{"formula": "Os3Sn7", "sg": "#229", "xc": "DFT-r2SCAN", "NN Os–Sn separation [Å]": 2.75}
{"formula": "ZnNpO4", "sg": "Cmmm", "xc": "DFT-r2SCAN", "electron effective mass me* along the c direction [m_e]": 1.6, "conduction-band effective mass along a [m_e]": 7.4, "effective electron mass in the b direction [m_e]": 12}
{"formula": "As4CaPd6", "sg": "#187", "xc": "DFT-r2SCAN", "remark": "metallic, and in good metals electrons carry most of the heat", "K/G": 4.52, "longitudinal wave speed cL [km/s]": 4.42, "shear wave velocity [km/s]": 1.83, "average acoustic velocity [km/s]": 2.07, "Debye temp. [K]": 240, "glass limit of κ_lat [W/mK]": 0.68}
{"formula": "Co2Hf3Ir", "sg": "#123", "xc": "DFT-r2SCAN", "Re(ε) at 633 nm": 6.8, "Im(ε) at 633 nm": 14}